Calculated properties

| compound | system | functional | remark | shortest pseudocubic lattice parameter [Å] | intermediate edge length of the pseudocubic cell [Å] | length of the longest pseudocubic cell edge [Å] |
|---|---|---|---|---|---|---|
| P42/nmc tetragonal ZrO₂, La on 6.25% of cation sites, compensating O vacancies on 1.56% of O sites | epitaxially strained to the (111) plane of the polar phase at -3% biaxial strain, in its own lowest-energy orientation, single Zr₃₀La₂O₆₃ SQS | r²SCAN | not checked against measurements; the tetragonal cell is distorted, and is tetragonal only on average | 5.163 | 5.169 | 5.380 |
| calcium-doped Hf₀.₅Zr₀.₅O₂, monoclinic P21/c polymorph, 6.25% cation-site substitution, 3.12% of O sites vacant as compensation | zero external stress, random alloy modelled by one Hf₁₅Zr₁₅Ca₂O₆₂ SQS | LDA | not checked against measurements | 5.083 | 5.173 | 5.244 |